{"compound": "ZnGa₂Te₄", "space_group": "No. 82", "system": "using the CdGa₂Te₄ cell parameters", "method": "LDA", "mean electron effective mass [m_e]": 0.09}
{"compound": "ordered Hf₀.₅Ti₀.₅O₂", "space_group": "No. 115", "system": "under an applied pressure of 3 GPa", "method": "PBEsol", "remark": "doubtful", "mean electron effective mass [m_e]": 1.01}
{"compound": "Bi₂ScIn₃Sb₂Te₁₂", "system": "2D slab, in-plane strain: +3%, biaxial", "method": "PBE", "remark": "doubtful: the gap is so narrow that the bands may be inverted", "mean electron effective mass [m_e]": 0.23}
{"compound": "ordered Rb₀.₄K₀.₆Cl", "space_group": "No. 12", "system": "biaxially strained by +2.4% in the (010) plane", "method": "PBEsol", "mean electron effective mass [m_e]": 0.38}